Calculated properties

Formula & Space group & Case & Functional & Calculated electronic band gap [eV] \\
\hline
P4Sc3V & P3m1, trigonal & - & PBEsol & 0.0 \\
Ba2MgO6W & Fm-3m, cubic & in the Ba2CdWO6 lattice & r2SCAN+SOC & 3.2 \\
AlGa2InP4 & P-42m, tetragonal & in the InGa2AlAs4 lattice & HSE06 & 1.7 \\
LaO4Ta & C2/m, monoclinic & in the LuTaO4 lattice & r2SCAN & 4.2 \\
HfTe2 & P-3m1, trigonal & - & WC & 0.0 \\
In2LaN5Sc2 & C2/m, monoclinic & in the YSc2In2N5 lattice & HSE06 & 2.4 \\
AlBN2 & Pm, monoclinic & ε_biax = +2.4% in the (100) plane & rev-vdW-DF2 & 1.6 \\
HgMg2Se8Zn5 & P3m1, trigonal & in the Mg2HgZn5S8 lattice & GW (G₀W₀@PBEsol) & 1.8 \\
AgCu2Zn & Pm, monoclinic & - & PBEsol & 0.0 \\
Ge2HfSb2Zr & P4mm, tetragonal & - & PBEsol & 0.0 \\
AgGaMg2S4 & I-42m, tetragonal & - & PBE0 & 4.0 \\
rock-salt ZrO & Fm-3m & - & HSE06 & 0.0 \\